We ran r²SCAN on Cu substituting for Ag in TaCo4Ag (F-43m) (1 in 4) (remark: doubtful: it includes the strain energy of another functional's geometry) and found that its ΔE_sub is -0.4 eV.
We ran DFT-LDA on a Cl(Te) center in Sc6IrTe2 (#157) (1/12 substitution) (remark: doubtful: it includes the strain energy of another functional's geometry) and found that its ΔE_sub is 0.4 eV.
When Si substituting for Al (next to 5 Al, 2 Rh and 2 Ti) in Ti2RhCuAl8 (P4/mmm) (1 in 16) is calculated with r²SCAN, the ΔE_sub is -0.3 eV.
We ran HSE06+D3(BJ) on Ca substituting for Ta in 2H-TaSe2 (P63/mmc) (1 in 8) (remark: doubtful: it includes the strain energy of another functional's geometry) and found that its ΔE_sub is 1.0 eV.
We ran SOGGA on a N(C) center in Y2MnAuC (#123) (1/6 substitution) (remark: doubtful: it includes the strain energy of another functional's geometry) and found that its ΔE_sub is -2.6 eV.
When Te substituting for S in orthorhombic AgCNS (Pnnm) (1 in 8) is calculated with TM (remark: doubtful: it includes the strain energy of another functional's geometry), the ΔE_sub is 0.8 eV.
When an As(S) center (5-fold site) in Ba2SiO2S2 (#11) (1/8 substitution) is calculated with GGA-PBEsol, the ΔE_sub is 3.1 eV.
When an As(S) center in LuSBr (#59) (1/8 substitution) is calculated with HSE06+D3(BJ) (remark: doubtful: it includes the strain energy of another functional's geometry), the ΔE_sub is 3.7 eV.
We ran PET-OMat-S (machine-learned potential) on an Al(Sn) center in Mg6GaSn (#123) (1/8 substitution) and found that its ΔE_sub is 0.6 eV.
When a Te(S) center in ZrSSe (#186) (1/8 substitution) is calculated with PET-OMat-S+D3(BJ) (machine-learned potential), the ΔE_sub is 1.3 eV.
When Pb substituting for Ga in ScIrGa (Pnma) (1 in 8) is calculated with r²SCAN, the ΔE_sub is 1.6 eV.
When C substituting for N (next to 1 Hf and 5 Zr) in Hf3Zr2N5 (I4/mmm) (1 in 25) is calculated with GGA-PBEsol, the ΔE_sub is 1.7 eV.
When a Ti(Y) center in YFeAl4 (#51) (1/4 substitution) is calculated with GGA-PBEsol, the ΔE_sub is 1.4 eV.
When a Cd(Pd) center (5-fold site) in Ba2PtPd3Ga4 (#21) (1/9 substitution) is calculated with HSE, the ΔE_sub is 1.2 eV.
We ran r²SCAN on a Ca(Mg) center in Mg2ScNi9 (#166) (1/6 substitution) and found that its ΔE_sub is 0.3 eV.
When a Pb(Si) center (next to 3 Ge and 1 Sn) in Sn5Ge4Si3 (#156) (1/9 substitution) is calculated with HSE (remark: doubtful: it includes the strain energy of another functional's geometry), the ΔE_sub is -0.1 eV.
We ran MACE-MPA-0 (machine-learned potential) on Pt substituting for Pd (site 3 of 3) in Pd5Sn (C2/m) (1 in 30) and found that its ΔE_sub is 0.1 eV.
When a Mn(Au) center in Nb3Au2 (#139) (1/10 substitution) is calculated with SevenNet-l3i5 (machine-learned potential), the ΔE_sub is 0.3 eV.
When Cd substituting for Cu in Li5CuO4 (C2/m) (1 in 7) is calculated with PET-OMat-S (machine-learned potential), the ΔE_sub is 0.8 eV.
We ran GGA-PBEsol on a Ru(Ir) center (next to 6 Hf, 4 Ir and 2 Mg) in MgHf5Ir6 (#12) (1/12 substitution) and found that its ΔE_sub is 0.3 eV.
We ran r²SCAN on a S(N) center (next to 1 Nb, 1 Ta and 4 Ti) in Ti2TaNbN4 (#139) (1/20 substitution) (remark: doubtful) and found that its ΔE_sub is 2.3 eV.
When a S(Se) center (site 7 of 7) in Mg3Zn4Se7 (#160) (1/21 substitution) is calculated with GGA-PBEsol, the ΔE_sub is -0.5 eV.
We ran r²SCAN on a Cs(Rb) center in RbKCuAs (#11) (1/8 substitution) and found that its ΔE_sub is 0.0 eV.
When a Zr(Cr) center in cubic Laves phase NbCr2 (1/16 substitution) is calculated with N12, the ΔE_sub is 1.2 eV.
We ran r²SCAN on Pb substituting for Ag in AgInSn2 (P4/mmm) (1 in 9) and found that its ΔE_sub is 0.3 eV.
We ran HSE on a Zr(Al) center in zincblende AlN (1/27 substitution) (remark: doubtful: it includes the strain energy of another functional's geometry) and found that its ΔE_sub is 2.6 eV.
We ran PET-OMAD-S (machine-learned potential) on Al substituting for Hg in Cd2HgZnTe4 (R3m) (1 in 4) and found that its ΔE_sub is -0.4 eV.
When Ge substituting for Ta in B-Ta2O5 (C2/c) (1 in 8) is calculated with HSE, the ΔE_sub is 7.3 eV.
We ran BEEF-vdW on a Ti(Pd) center (site 2 of 2) in TiAl3-type Pd3In (#139) (1/24 substitution) (remark: doubtful: it includes the strain energy of another functional's geometry) and found that its ΔE_sub is -0.4 eV.
We ran HSE on a Hg(Ga) center in ZrCu2Ga (#225) (1/8 substitution) (remark: doubtful) and found that its ΔE_sub is 0.4 eV.
We ran HSE on Cd substituting for In in Hf3InN2 (P63/mmc) (1 in 6) (remark: doubtful: it includes the strain energy of another functional's geometry) and found that its ΔE_sub is 0.7 eV.
When Cs substituting for Rb in RbPO3 (P21/c) (1 in 8) is calculated with r2SCAN+rVV10 (remark: doubtful: the cell isn't fully relaxed), the ΔE_sub is 0.0 eV.